cubic K<sub>2</sub>SnWO<sub>6</sub> (space group Fm-3m) | PET-MAD-S 1.6 (machine-learned potential) | lowest zone-centre optic mode frequency (negative when imaginary) 155.6 1/cm | κ<sub>l</sub>,avg (300 K) 15.57 W/(m K) | average lattice thermal conductivity of the isotopically pure crystal at 300 K 15.91 W/(m K)
tetragonal Rh<sub>3</sub>Pt<sub>3</sub>Au<sub>2</sub>Zn<sub>4</sub> (space group I4/mmm) | r2SCAN+SOC | density of states N(E) averaged over approximately E<sub>F</sub> ± 0.4 eV 0.648 states/eV per atom | ΔE<sub>mix</sub> vs. P4/mmm Pt<sub>3</sub>AuZn<sub>2</sub> and P4/mmm Rh<sub>3</sub>AuZn<sub>2</sub> -14.97 meV atom⁻¹
tetragonal In<sub>2</sub>PBi (space group I-42d) | AK13 | calculated VBM–CBM gap 0.00 eV
Al5P3As2 (space group Imm2) | TPSSh | atomic volume 21.5 A^3/atom